DFT results

Crystal; Space group; Case; Functional; Remark; Result
monoclinic hafnia; P2_1/c, #14; Sn_Hf–Sr_Hf, charge -1, spin 1/2, about C1 symmetry, nucleus: Sr with 7 O at 2.27 to 2.52 Å, part of the defect, 4.45 Å from the atom with the most spin; r²SCAN on HSE06 geometries; "this charge is never the stable one; the isotropic part lacks core polarization"; "isotropic hyperfine interaction constant A_iso for ⁸⁷Sr -16.2 MHz; dipolar hyperfine coupling constant T of ⁸⁷Sr (A∥ = a_iso + 2T) -3.72 MHz"
α-quartz SiO2(0001) with 9.7 geminal silanols per nm²; -; "C atom (in a molecule with no bond to the surface; bonded to H, O and 2 C) of intact adsorbed iPrOH, coverage 0.70 per nm²"; r²SCAN ΔSCF on r²SCAN+rVV10 geometries; not checked against measurements; "C 1s core-level shift (CLS) vs. C bonded to H, O and 2 C in gas-phase iPrOH -0.20 eV; initial-state part of the C 1s shift (relative to C bonded to H, O and 2 C in gaseous iPrOH) 0.63 eV; final-state (screening) part of the C 1s shift (relative to C bonded to H, O and 2 C in gaseous iPrOH) -0.83 eV"
bare α-Al2O3(0001); -; reaction SiCl4 → SiCl3* + Cl* (dissociative adsorption), 1.37 nm² cell; r²SCAN+rVV10; -; "d_Si–O (newly formed bond, final state) 1.59 Å; d_Cl–Al (newly formed bond, final state) 2.14 Å"